{"formula": "clean (110) facet of W", "case": "reaction Hf(NEtMe)4 → C12H31HfN4* + H* (by C-H scission; Hf(NEtMe)4 = tetrakis(ethylmethylamido)hafnium) at a full inhibitor layer of aniline (bound by aniline → C6H6N* + ½ H2; 2.0 per nm²), less one molecule per cell,, supercell area of 1.48 nm²", "xc": "r²SCAN+rVV10", "remark": "an unconfirmed saddle", "Bader atomic charge of the W atom taking part in the reaction, at the transition state [e]": 0.26, "Bader atomic charge of the C atom taking part in the reaction, at the transition state [e]": 0.17, "Bader atomic charge of the H atom taking part in the reaction, at the transition state [e]": -0.15}